Computed values

Crystal  Symmetry  Case  Theory  Defect formation energy [eV]
AgBa6N  R-3  neutral B at an interstitial site, 32-site supercell, all Δμ = 0 relative to the elemental phases  DFT (r2SCAN)  -0.45